Calculated properties

We ran r2SCAN + Landauer transport on the Rh(111) (fcc)/Ru2Al3(110) (Os2Al3-type) contact (lower crystal first, 15:3 ratio of surface cells, max. strain 1.5%, 25° between close-packed directions of adjacent crystals) (remark: this method missed its lab check on sharp joins of pure metals; an idealized interface; it has moments that may be an artifact) and found that its ASR (area-specific resistance) is 1.93 fΩ m², its mean electron reflectance for upward incidence from the lower Rh is 85.6 %, its mean electron reflection probability for incidence from the upper Ru2Al3 is 38.0 % and its Landauer–Büttiker conductance per unit area is 0.3201 ×10¹⁵ S/m². We ran CCSD(T)//PBE0-D3(BJ) on the gas-phase reaction SiH3Me + HF → SiH3F + CH4 and found that its ΔH(298 K) of reaction is -129.3 kJ mol⁻¹. When a Zn atom (bonded to 4 O; 3.82 Å from the defect) at an O vacancy (charge +2; the missing O was bonded to 1 In, 2 Ga and 1 Zn; nearest metals Zn at 2.0 Å, In at 2.1 Å, Ga at 2.2 Å, Ga at 2.3 Å and In at 3.7 Å) in amorphous In-Ga-Zn oxide (In:Ga:Zn = 3:1:2) is calculated with LAK on r2SCAN geometries (remark: such values missed their lab check; a learned potential made the glass; includes a lasting rearrangement of the glass), the electric quadrupole interaction constant C_Q(⁶⁷Zn) is 12.7 MHz. We ran r2SCAN with semicore states on an In atom (bonded to 6 O at 2.11 to 2.26 Å) in amorphous phase of In-Ga-Zn-O with 10:1:1 cation stoichiometry (pristine, quenched model 2) (remark: such values missed their lab check, which had only other elements; a learned potential made the glass) and found that its C_Q(¹¹⁵In) is -132 MHz. We ran transition-state theory on ωB97M-V//r2SCAN+rVV10 on the reaction C4H7O2* + H* → nPrCOOH at a full inhibitor layer of butanoic acid (bound by nPrCOOH + NH2* → C4H7O2* + NH3; 4.3 per nm²) on amorphous Si3N4 surface with 4.3 NH2 nm⁻² and 4.3 NH nm⁻² (1.16 nm² surface unit cell) (remark: r2SCAN+rVV10 missed its lab check on layers' densities and losses; a higher saddle may lie on the way; its edge-sharing tetrahedra may be unusually reactive; one patch of a glass that a learned potential made; the loss may only thin the layer; the slab has a lower form; with estimated vibrations) and found that its log10(r_net / s⁻¹) per site at 150 °C, competing reactions neglected is -34.6, its log10(r_net / s⁻¹) per site at 250 °C, competing reactions neglected is -24.6, its log10(r_net / s⁻¹) per site at 350 °C, competing reactions neglected is -17.8 and its log10(r_net / s⁻¹) per site at 450 °C, competing reactions neglected is -13.0. We ran HSE06 on r2SCAN+rVV10 geometries on a free-standing (100) film of 6 cation layers cut from brookite (Pbca) TiO2 (indexed on a 9.2 × 5.4 × 5.1 Å cell, with 4 H2O taken up on each face per 28 Å² cell) (remark: this method missed its lab check; some molecules are loosely bound and turn easily; sensitive to the arrangement of H; the k-mesh can miss a band edge) and found that its bulk-referenced ionization potential (average of the two surfaces) is 7.38 eV. We ran rev-vdW-DF2 on dissociation of adsorbed SiH2I into SiH2* and I* on Si-terminated TaSi2(10-12) (remark: not checked against measurements; the surface itself rearranges) and found that its reaction energy relative to isolated adsorbed species, without coadsorbate interactions is -0.73 eV. We ran r2SCAN+rVV10 on a free-standing (11-20) film of 11 cation layers cut from wurtzite (P63mc) GaN (bare) (remark: not checked against measurements; the k-mesh can miss a band edge) and found that its Eea relative to the bulk conduction-band edge (mean of both sides) is 3.81 eV. We ran rev-vdW-DF2 on Al(C2H5)2I on Al/Sc-terminated Al3Sc(111) (remark: an adsorbate has partly split; some starts fell apart, so it may be short-lived) and found that its ΔE_ZPE upon adsorption is -0.01 eV, its change in work function due to adsorption of one adsorbate per 1.16 nm² is -0.20 eV and its wavenumber of the stiffest harmonic adsorbate mode is 2994 1/cm. We ran r²SCAN on Al substituting for Co at the Σ3 (112)[1-10] symmetric tilt grain boundary in fluorite CoSi2 (substituting for Co 2.0 Å from the boundary plane, one solute atom per 1.04 nm²) (remark: not checked against measurements) and found that its energy of the segregated solute minus that of the solute on a substitutional site in bulk CoSi2 is 0.08 eV. When a free-standing (112) film of 8 cation layers cut from tetragonal (P42/nmc) ZrO2 (indexed on a 3.6 × 3.6 × 5.2 Å cell, with 3 HF taken up on each face per 37 Å² cell) is calculated with one-shot HSE06 on r2SCAN+rVV10 orbitals and geometries (remark: not checked against measurements; it may have no barrier to the lower form; sensitive to the arrangement of H; only metastable; the k-mesh can miss a band edge), the average ionization potential of the two surfaces is 8.64 eV, the E_vac − E_CBM averaged over both faces is 2.67 eV and the calculated band gap (counting any surface states) is 6.0 eV. We ran r²SCAN on an O atom (bonded to 1 In and 1 Ga; 3.89 Å from the defect) at an O vacancy (charge +2; the missing O was bonded to 2 In and 2 Ga; nearest metals Ga at 2.3 Å, In at 2.3 Å, Ga at 2.6 Å, In at 2.6 Å and In at 3.4 Å) in amorphous phase of In-Ga-Zn-O with 4:2:3 cation stoichiometry (remark: such values missed their lab check; a learned potential made the glass; the sign means little, as η is near 1) and found that its ¹⁷O quadrupole coupling C_Q (eQV_zz/h) is -5.26 MHz and its quadrupolar asymmetry parameter ηQ is 1. We ran r2SCAN+rVV10 on an isolated Na atom on suspended single-layer h-BN with a V_B defect whose 3 nearest-neighbour atoms are replaced by O (adsorption site, 71-atom periodic sheet) and found that its highest occupied level relative to vacuum on the atom side is -2.56 eV and its ε_LUMO relative to E_vac on the atom's side is -1.80 eV. We ran ωB97M-V/C-PCM//B3LYP-D4 on the aqueous cleavage of the Si-O bond of Si(OSiH3)F2-OSiH3 (a cluster model of SiO2) by HF2⁻ with NH4⁺ (3 further explicit waters, etchant at 1 mol/L, its parts already together, an alternative to the lowest path found, associative path) (remark: this method missed its lab check) and found that its activation free energy at 25 °C (largest rise from the reactants or any earlier minimum) is 43.7 kJ mol⁻¹. We ran ωB97M-V//ωB97X-D3(BJ) on gaseous SiBr2I⁺ (cation of: dibromoiodosilyl radical) and found that its GS spin multiplicity is 1. We ran scalar-relativistic r2SCAN on an isolated pair of neutral Cl and Y atoms (lowest electronic state found) and found that its HOMO eigenvalue at an interatomic distance of 1.8 Å is -3.68 eV, its HOMO eigenvalue at an interatomic distance of 2 Å is -3.86 eV and its HOMO eigenvalue at an interatomic distance of 2.2 Å is -4.06 eV. When the ZrF4 + CH3OH → Zr(CH3O)F3 + HF TS (protolysis, gas phase) (via the spin-singlet route) is calculated with ωB97X-D3(BJ), the r(H–F) for the bond being formed is 1.06 Å and the Mayer bond order of the developing hydrogen–fluorine bond is 0.63. We ran transition-state theory on r2SCAN+rVV10 with RPBE's prefactor on Pt/Co(0001) (single adatom) (remark: this method missed its lab check on barriers; only a scale, as the barrier is under 3 kT) and found that its hopping rate per path in the easiest direction at 100 °C is 9.7e+10 s⁻¹, its hopping rate per path in the easiest direction at 250 °C is 2.2e+11 s⁻¹ and its hopping rate per path in the easiest direction at 400 °C is 3.4e+11 s⁻¹. When gaseous LaS (name: lanthanum monosulfide) is calculated with ωB97X-D3(BJ), the La–S distance is 2.373 Å. We ran rev-vdW-DF2 on the in-layer Ga interstitial in free-standing GaS monolayer (remark: the same atoms are lower as another defect; not checked against measurements) and found that its binding energy of the free neutral atom to the sheet (positive if bound) is -0.44 eV. We ran ωB97M(2) with measured sublimation enthalpies and rev-vdW-DF2's formation energy of the solid on the reaction Ru(tmm)(CO)3(g) + 6 Al(CH3)3(g) → RuAl6(s) + CH3CCH(g) + 1/2 C2H2(g) + 3 CO(g) + 1/2 H2(g) + 18 CH3(g) (tmm: trimethylenemethane) (remark: the same calculation in ωB97M-V missed its lab check) and found that its enthalpy of reaction at 298 K is 33.70 eV. When a vacant O site near the interface of SiO2 on both polar faces of Al0.25Ga0.75N (1.0 Å into the amorphous SiO2 from interface 1, the metal face, (0001), of Al0.25Ga0.75N against SiO2, total charge 0, reaction: the O vacancy + H2 → 2 H on its cations) is calculated with r²SCAN (remark: one path at one site in one model; not checked against measurements), the backward barrier is 1.33 eV. When the first intermediate in the aqueous cleavage of the Si-Si bond of SiH(SiH3)2-SiH3 (a cluster model of silicon) by water (helped by F⁻) (3 further explicit waters, etchant at 1 mol/L, associative path; at this point: adduct) is calculated with ωB97M-V/SMD//B3LYP-D4, the Wiberg bond index of the Si–Si bond to the leaving group is 0.96, the central Si atomic charge (IAO) is 0.38 e, the IAO charge on the leaving Si is 0.33 e and the Si–O Wiberg index for the newly created bond is 0.38. When a SrHfO3-based perovskite alloy with 1 Ga on the Hf sublattice and 1 F on the O sublattice per 8 formula units (minimum-energy configuration among those sampled, fully optimized, P1 symmetry, a ≤ b ≤ c in pseudocubic notation) is calculated with PBEsol on r2SCAN+rVV10 geometries (remark: not checked against measurements), the average BEC of F along a is -1.32 e, the ⟨Z*bb⟩ of F is -1.25 e and the mean Born effective charge Z*cc of F is -2.32 e. When the [In(C4H4NO2)(H2O)5]2+ cation in aqueous media (octahedral, singlet, ligand bound by 1 amide N; ligand, in any protonation state: succinimidate) is calculated with B3LYP-D4/C-PCM with no outer waters, the bond length from In to the ligand's amide N is 2.186 Å, the minimum In–O(H2O) bond distance is 2.199 Å and the max. indium–water bond length r(In–Ow) is 2.237 Å. We ran r2SCAN + Landauer transport on interstitial O at the asymmetric 35.4° grain boundary (1 -4 1)/(-11 -4 5) (Σ27) in fcc Rh (site ranked 3 of 146 from the most stable by a learned potential, 1.09 solute atoms per nm²) (remark: this method missed its lab check on pure metals' clean boundaries) and found that its excess specific resistance relative to the clean boundary is 0.019 fΩ m², its ASR (area-specific resistance) is 0.464 fΩ m², its mean reflection coefficient for electrons arriving from the (1 -4 1) grain is 52.4 %, its mean reflection coefficient for electrons arriving from the (-11 -4 5) grain is 52.0 % and its Landauer–Büttiker conductance per unit area is 1.125 ×10¹⁵ S/m². We ran LAK on r2SCAN geometries on an O atom (bonded to 2 In and 1 Ga; 2.78 Å from the defect) at interstitial H (charge +1; as a hydroxyl; nearest metals In at 2.5 Å, In at 2.7 Å, In at 2.7 Å, In at 2.9 Å and In at 3.0 Å) in amorphous In-Ga-O with In:Ga = 3:1 (remark: such values missed their lab check; a learned potential made the glass; includes a lasting rearrangement of the glass) and found that its ¹⁷O quadrupole coupling C_Q (eQV_zz/h) is 4.86 MHz. When layered hexagonal (held flat) AlN with La on 8.33% of the cation sites (stress-free, one quasi-random Al44La4N48 cell) is calculated with r2SCAN+rVV10 (remark: not checked against measurements), the relative energy with respect to the wurtzite phase is 274.5 meV per formula unit. We ran HISS on oxygen vacancy with incorporated hydrogen near the interface of amorphous SiO2 on amorphous InGaZnO4, model 2 (1.7 Å from interface 1 on the amorphous SiO2 side) (remark: one site in one model; includes a wider rearrangement of the stack; its depth differs with its charge; not checked against measurements) and found that its binding energy of H relative to a free H atom (positive if bound), Fermi level at the CBM of amorphous InGaZnO4 is 3.43 eV. When an O atom (bonded to 3 Ga; 1.92 Å from the defect) at an O vacancy (charge +2; the missing O was bonded to 4 Ga; nearest metals Ga at 2.1 Å, Ga at 2.2 Å, Ga at 2.3 Å, Ga at 2.4 Å and Ga at 3.3 Å) in glassy Ga2O3 is calculated with r²SCAN (remark: such values missed their lab check; a learned potential made the glass), the ¹⁷O quadrupole coupling C_Q (eQV_zz/h) is 3.96 MHz and the quadrupolar asymmetry parameter ηQ is 0.74. When one Cl atom replacing one O atom in amorphous In-Ga-Zn oxide (In:Ga:Zn atomic ratio 1:2:1) (averaged over sites, EF = CBM, ½Cl2 and ½O2 references) is calculated with HSE06 (relaxed in HSE06) (remark: a learned potential made the glass; not checked against measurements; some of its traps are shallow in r2SCAN, and may ionise in a larger cell), the defect formation energy, q = -1 is 2.91 eV. When an O atom (neighbours Zn at 1.97 Å (which has 3 O), Zn at 2.04 Å (4 O), In at 2.20 Å (6 O), In at 2.25 Å (6 O); 3.54 Å from the defect) at an O vacancy holding one H (charge 0; as H on metal; the missing O was bonded to 1 In, 1 Ga and 1 Zn; nearest metals In at 1.8 Å, Zn at 2.0 Å, Ga at 2.3 Å, In at 3.7 Å and Zn at 4.1 Å) in amorphous InGaZnO4 of low density (4.75 g/cm³) is calculated with LAK on r2SCAN geometries (remark: not checked against measurements; a learned potential made the glass; this form is never the stable one in HSE06), the A_iso(¹⁷O) is -19.9 MHz, the ¹⁷O hyperfine principal value (smallest in magnitude) is -15.3 MHz, the ¹⁷O hyperfine coupling Ayy (intermediate-magnitude principal value) is -15.4 MHz and the principal value of A(¹⁷O) with the largest magnitude is -28.9 MHz.